Calculated properties

orthorhombic W<sub>2</sub>Ru<sub>5</sub>Pt (space group Amm2) / GGA-PBEsol / bulk modulus K: 340 GPa
Hf2SnV2Se10 (space group P-3m1) / r2SCAN+rVV10 / heat of formation: -1.00 eV/atom
Lu2BiO2 (space group I4/mmm) / HSE / average volume per atom: 19.2 A^3/atom
cubic CaMnAu<sub>2</sub> (space group Fm-3m) / GGA-PBEsol / lowest zone-center optical phonon frequency (negative if imaginary): 56.64 cm⁻¹
hexagonal Hf<sub>5</sub>Ta (space group P-62m) / LAK / density of states within about 0.2 eV of the Fermi energy: 0.945 states/eV per atom
cubic NbO (space group Pm-3m), +6.75% shear strain between [001] and [110] / HSE / density of states within about 0.2 eV of the Fermi energy: 0.244 states/eV per atom / E<sub>strain</sub>: 23.47 meV/atom / shear stress component: 9.081 GPa
hexagonal ordered In<sub>2</sub>Ga<sub>0.5</sub>Al<sub>0.5</sub>Pd (space group P-6m2) / HSE / calculated band-gap energy: 0.00 eV
tetragonal BeHgSnSe<sub>4</sub> (space group I-4) / HSE / CBM effective mass: 0.15 mₑ
rock-salt YAs (space group Fm-3m) / TASK / density of states within about 0.2 eV of the Fermi energy: 0.028 states/eV per atom
tetragonal ScFeO<sub>3</sub> (space group P4mm) / r2SCAN+rVV10 / strong-absorption onset (α = 10 μm⁻¹): 2.600 eV / reflectivity at 589 nm: 19.81 % / index of refraction at 589 nm: 2.604 / 589 nm extinction coefficient: 0.023 / index of refraction at 193 nm: 2.038 / 193 nm extinction coefficient: 1.563
Co2Pt3Ni2 (space group I4mm), +1.2% uniaxial strain along [110] / HSE / average volume per atom: 13.5 A^3/atom
tetragonal ZnZr<sub>4</sub>In<sub>5</sub> (space group P4/mmm) / vdW-DF3-opt2 / heat of formation: -0.22 eV/atom